DFT results

| Crystal | Space group | System | Theory | Remark | Result |
|---|---|---|---|---|---|
| bare tetragonal SrTiO3(001), SrO-ended | - | ordered monolayer of the thiol C18H38S (R-SH → RS* + H*, R = octadecyl, H* on a surface anion), 4.95 molecules per nm², 3 per cell | rev-vdW-DF2 | this kind of calculation missed its lab check; protons moved, so the layer isn't quite the equation's product | z_max(molecules) − z_max(uncoated surface), excluding H atoms 22.5 Å |
| amorphous HfO2 with 6.7 OH/nm² | - | band of the O-H stretch of hydrogen-bonded OH bonded to two Hf (the higher in wavenumber of 2 such; one mode per cell) at the reacting site after the step O-H* + O-HfCl3* → (O)2HfCl2* + HCl (earlier: HfCl4 binds at O-H and loses Cl as HCl), in-plane cell area of 1.2 nm² | GGA-PBEsol | such values missed their lab check in r2SCAN+rVV10; one small patch, and a learned potential made the glass; the product may have lower forms | ω_harm 3441 cm^-1 |
| aluminum nitride (AlN) | - | complex of oxygen at the nitrogen position and silicon at the aluminum position (O_{N}–Si_{Al}), charge -1, spin 1/2, about Cs symmetry, nucleus: Al with 4 N at 1.87 to 1.91 Å, 5.13 Å from the atom with the most spin, mean of 2 alike | HSE06 hybrid DFT | - | quadrupole coupling constant C_Q(²⁷Al) 3.26 MHz; nuclear quadrupole coupling asymmetry η 0.47; local spin population from Voronoi analysis 0.006 electrons; spin-up minus spin-down s occupation in the atom's PAW sphere 0.002 electrons; spin-up minus spin-down p occupation in the atom's PAW sphere 0.002 electrons |
| amorphous mixed oxide of indium, gallium and zinc in the atomic proportions 1:4:1 | - | O atom (bonded to 2 Ga and 1 Zn; 3.54 Å from the defect) at interstitial H (charge -1; as H on metal; nearest metals Ga at 1.7 Å, Zn at 1.9 Å, Ga at 2.5 Å, Ga at 2.6 Å and Ga at 3.2 Å) | r2SCAN meta-GGA | not checked against measurements; a learned potential made the glass; usually not the lowest form at this charge; without the cell's charged background, about 0.2 eV higher per unit of positive charge; with the core hole its sign may differ | O 1s XPS binding energy shift (initial-state approximation) referenced to the mean of all O sites in the defect-free film -0.14 eV; initial-state O 1s core-level shift (CLS) from the same atom's binding energy in the pristine structure -0.09 eV |
| nickel monosilicide (NiSi) | Pnma, No. 62 | free-standing [010] NW (diameter 2.04 nm), modeled as a periodic Ni46Si46 cell of 92 atoms | RPBE on rescaled r2SCAN geometries | this method missed its lab check on elements' work functions | work function Φ 4.56 eV |
| monolayer InS (GaSe type) on monolayer SnSe2, parallel-stacked, AbC BccB | - | registry given bottom first, anions in caps, strained to a shared lattice constant a | optB86b-vdW | not checked against measurements | E_VBM − E_vac (top side) -6.157 eV; CBM vs. vacuum (top surface) -5.446 eV |
| amorphous mixed oxide of indium, gallium and zinc in the atomic proportions 10:1:1 | - | In atom (bonded to 4 O; to 5 O without the defect; 2.42 Å from the defect) at an O vacancy (charge 0; the missing O was bonded to 3 In and 1 Ga; nearest metals Ga at 1.7 Å, In at 1.9 Å, In at 2.4 Å, In at 2.9 Å and In at 3.5 Å) | LAK on r2SCAN geometries | such values missed their lab check, which had only other elements; a learned potential made the glass | ¹¹⁵In C_Q 221 MHz |
| amorphous InGaZnO4 with 6.9 OH/nm² | - | band of the bend of OH bonded to Ga (the higher in wavenumber of 2 such; one mode per cell) at the reacting site before the step O-H* + SiMe3(NMe2) → O-SiMe3* + HNMe2, in-plane cell area of 1.2 nm² | GGA-PBEsol | not checked against measurements; one small patch, and a learned potential made the glass | integrated IR absorption intensity per cell, polarised along the surface normal 21 km/mol |
| bare amorphous Al2O3 | - | C atom (bonded to 3 H and N; one of 2 alike) of intact adsorbed HNMe2, coverage 0.90 per nm² | r2SCAN ΔSCF on r2SCAN+rVV10 geometries | one small patch, and a learned potential made the glass | binding energy E_b of the carbon 1s level with respect to the vacuum level of the surface without adsorbates (calibrated to one measured line) 292.30 eV |
| amorphous mixed oxide of indium, gallium and zinc in the atomic proportions 2:3:1 | - | O atom (bonded to 2 Ga and 1 Zn; to 1 In, 2 Ga and 1 Zn without the defect; 2.82 Å from the defect) at interstitial H (charge -1; as H on metal; nearest metals Ga at 1.6 Å, In at 1.9 Å, Ga at 2.9 Å, In at 3.3 Å and Ga at 3.4 Å) | r2SCAN meta-GGA | not checked against measurements; a learned potential made the glass; usually not the lowest form at this charge; includes a lasting rearrangement of the glass; without the cell's charged background, about 0.2 eV higher per unit of positive charge; with the core hole its sign may differ | O 1s XPS binding energy shift (initial-state approximation) referenced to the mean of all O sites in the defect-free film 0.11 eV; initial-state O 1s core-level shift (CLS) from the same atom's binding energy in the pristine structure 0.26 eV |
| alpha-cristobalite SiO2 (101) surface carrying 4.9 × 10¹⁴ NH2/cm² | - | band of the Hf-N stretch of N bonded to two C and Hf (mixed with the rock of NH2 bonded to Hf and Si; the lower in wavenumber of 2 such; one mode per cell) at the reacting site after the step N-H* + Hf(NEtMe)4 → N-Hf(NEtMe)3* + HNEtMe, in-plane cell area of 1.6 nm² | r2SCAN+rVV10 | not checked against measurements; one of several forms of this termination; the product may have lower forms; less sure, as it couples to atoms that were held | integrated IR absorption intensity per cell, polarised along the surface normal 0.7 km/mol |
| bare, unpassivated (110) GaAs | - | surface As atom (bonded to H and 3 Ga; 0.4 Å below the adsorbate-free surface's top heavy atom) beside the adsorbed product of the step H2 → H* + H* (H2 dissociates at a bond to H), adsorbed at a surface density of 0.74 × 10¹⁴ per cm² | HSE06 ΔSCF on r2SCAN+rVV10 geometries | its lab check passed, but had no case like this; its calibration, in a metal, may not carry over; the product may have lower forms | binding energy E_b of the arsenic 3d5/2 level with respect to the vacuum level of the surface without adsorbates (calibrated to one measured line) 46.42 eV |
| Sc-substituted ZnO (P63mc, Zn-site dopant fraction 1.39%, dopant density 5.9×10²⁰ cm⁻³) | - | periodic charge-neutral doping, pristine r2SCAN lattice constants | r2SCAN meta-GGA | not checked against measurements | average linear lattice expansion if the cell were free to relax 0.147 %; relative change in lattice parameter c on relaxing the cell 0.110 %; lattice strain perpendicular to the c axis upon cell relaxation 0.166 %; relative change in lattice parameter per unit dopant concentration 2.50 Å3; calculated ΔE_g from dopant-induced strain only -0.006 eV |
| amorphous mixed oxide of indium, gallium and zinc in the atomic proportions 3:1:1 | - | Zn atom (with a share of the trapped electrons; neighbours O at 1.94, 2.10 and 2.41 Å; nearest metal Ga at 2.43 Å; 2.78 Å from the defect) at interstitial H (charge -1; as a hydroxyl; nearest metals In at 2.6 Å, Zn at 2.8 Å, In at 2.8 Å, In at 2.9 Å and In at 3.0 Å) | r2SCAN meta-GGA | not checked against measurements; a learned potential made the glass; it may ionize in a larger cell; metals trap two of the electrons, and in HSE06 such forms are almost never as stable as charge +1; includes a lasting rearrangement of the glass; without the cell's charged background, about 0.2 eV higher per unit of positive charge; with the core hole its sign may differ | Zn 1s XPS binding energy shift (initial-state approximation) referenced to the mean of all Zn sites in the defect-free film 0.60 eV; initial-state Zn 1s core-level shift (CLS) from the same atom's binding energy in the pristine structure 0.35 eV |
| single Pb atom on freestanding 1H-MoSe2 monolayer with two adjacent Se column vacancies (four Se atoms missing) | - | - | r2SCAN+rVV10 | this method missed its lab check | binding energy at the most stable site, relative to the free atom (positive = bound) 3.62 eV; E_TS − E_free atom for penetration through the sheet -1.68 eV; energy relative to bulk Pb at its deepest site -0.52 eV; transition-state energy for passing through the sheet, relative to bulk Pb 1.42 eV; ΔE at the most stable site, relative to an adatom on the defect-free sheet -2.57 eV; relative energy of the pass-through transition state (zero: adatom on pristine sheet) -0.63 eV |
| amorphous In-Zn oxide (In:Zn = 5:1) | - | O atom (of a hydroxyl; neighbours Zn at 2.17 Å (which has 4 O), In at 2.20 Å (5 O), In at 2.34 Å (3 O); H at 1.009 Å; 1.01 Å from the defect) at interstitial H (charge -1; as a hydroxyl; nearest metals Zn at 2.2 Å, In at 2.4 Å, In at 2.5 Å, In at 2.7 Å and In at 3.1 Å) | HSE06 on r2SCAN geometries | such values missed their lab check; a learned potential made the glass; the structure isn't a minimum in HSE06; it may ionize in a larger cell; metals trap two of the electrons, and in HSE06 such forms are almost never as stable as charge +1; includes a lasting rearrangement of the glass | oxygen-17 quadrupolar coupling C_Q -3.40 MHz; asymmetry parameter of the nuclear quadrupole interaction 0.86 |
| titanium (Ti) | P63/mmc, No. 194 | free-standing [10-10] NW (diameter 0.59 nm), 8 atoms per unit cell | r2SCAN meta-GGA | partly reconstructed from the ideal cut; magnetic here, unlike the bulk, perhaps spuriously; a lower magnetic state may have been missed | N(E_F) 0.391 states/(eV atom) |
| gas-phase protolysis Sc(acac)3 + HI → Sc(acac)2I + Hacac | - | Hacac: acetylacetone (enol), acac: acetylacetonate | transition-state theory with Eckart tunneling on ωB97M-V//ωB97X-D3(BJ) | this method missed its lab check on rates; overstated, as the saddle lies below the reactants | log₁₀ reaction probability per collision (100 °C, high-pressure limit) -5.4; log₁₀ reaction probability per collision (200 °C, high-pressure limit) -5.4; log₁₀ reaction probability per collision (300 °C, high-pressure limit) -5.3; log₁₀ reaction probability per collision (400 °C, high-pressure limit) -5.3 |
| As-doped layered hexagonal GaN, held flat, with As on 4.17% of anion sites | - | relaxed lattice, Ga48N46As2 simulation cell | r2SCAN+rVV10 | - | average Bader charge of Ga 1.66 e; average Bader charge of N -1.69 e; average Bader charge of As -1.04 e |
| magnesia (MgO) | - | iron at the magnesium position (Fe_{Mg}), charge -1, spin 3/2, about D2h symmetry, nucleus: Mg with 6 O at 2.01 to 2.11 Å, 4.23 Å from the atom with the most spin, mean of 2 alike | HSE06 hybrid DFT | - | ²⁵Mg NQCC -4.77 MHz; nuclear quadrupole coupling asymmetry η 0.04; local spin population from Voronoi analysis 0.003 electrons; spin-up minus spin-down s occupation in the atom's PAW sphere 0.001 electrons; spin-up minus spin-down p occupation in the atom's PAW sphere 0.001 electrons |
| an Al vacancy near the interface of SiO2 on the polar faces of Al0.25Ga0.75N | - | 3.1 Å into the Al0.25Ga0.75N from interface 1, the metal face, (0001), of Al0.25Ga0.75N against SiO2, at a site bonded to 4 N | r2SCAN meta-GGA | one site in one model; not converged with the cell's size; the same calculation in HSE06 missed its lab check | Fermi level position above the Al0.25Ga0.75N VBM where the stable charge state changes between -1 and -2 1.35 eV |
| diamond cubic Si | Fd-3m | Au on Si's site next to interstitial Li, charge 0, spin 1, about C3v symmetry, nucleus: Si with 4 Si at 2.33 to 2.35 Å, 6.11 Å from the atom with the most spin, mean of 3 alike | DD-PBE0 on HSE06 geometries | the ground state is unsure; the isotropic part lacks core polarization | Si-29 contact hyperfine constant -5.93 MHz; anisotropic ²⁹Si hyperfine constant b (A∥ = a + 2b) -1.64 MHz |
| interstitial H in amorphous In2O3 (in cells of 150 atoms) | - | 150-atom sample no. 2 | HISS | a learned potential made the glass; the activation energy is too high, to judge by measurements on In-Ga-Zn oxides | percolation barrier for migration, referenced to the deepest site, charge +1 1.48 eV |
| amorphous mixed oxide of indium, gallium and zinc in the atomic proportions 1:2:1 | - | Ga atom (bonded to 5 O; 3.17 Å from the defect) at interstitial H (charge +1; as a hydroxyl; nearest metals Ga at 2.4 Å, Ga at 2.5 Å, Zn at 2.9 Å, In at 3.1 Å and Ga at 3.2 Å) | r2SCAN meta-GGA | not checked against measurements; a learned potential made the glass; without the cell's charged background, about 0.2 eV higher per unit of positive charge; with the core hole its sign may differ | Ga 1s XPS binding energy shift (initial-state approximation) referenced to the mean of all Ga sites in the defect-free film 0.03 eV; initial-state Ga 1s core-level shift (CLS) from the same atom's binding energy in the pristine structure -0.03 eV |